{"compound": "Ni₆TaW", "space_group": "No. 25", "method": "r2SCAN", "tantalum electric field gradient (V_zz) [×10²¹ V/m²]": 8.63, "electric field gradient asymmetry η at the tantalum nucleus": 0.16, "Ta quadrupolar coupling constant C_Q (absolute value) [MHz]": 661, "highest pure quadrupole resonance frequency of tantalum [MHz]": 141, "tungsten electric field gradient (V_zz) [×10²¹ V/m²]": 8.47, "electric field gradient asymmetry η at the tungsten nucleus": 0.73}
{"compound": "Bi₃Ti₄", "space_group": "No. 220", "method": "r2SCAN", "avg. Bader vol. (Ti) [Å^3]": 13.7, "avg. Bader vol. (Bi) [Å^3]": 33.0}
{"compound": "La₄O₂₂Si₄Ti₅", "space_group": "No. 12", "method": "HSE06", "calculated smallest valence-to-conduction band separation at the same k-point [eV]": 1.16}
{"compound": "C₁₃H₁₃BrN₂O₃", "space_group": "No. 2", "method": "r2SCAN+rVV10 shifted to the HSE06 gap", "direct absorption edge (α = 1 μm⁻¹) [eV]": 5.09, "calculated absorption onset energy minus bandgap [eV]": 0.03, "direct absorption edge (α = 10 μm⁻¹) [eV]": 5.17, "α_dir(589 nm) [per μm]": 0.00, "η_max of an ideal 0.5 μm thick solar cell (direct transitions only) [%]": 0.0}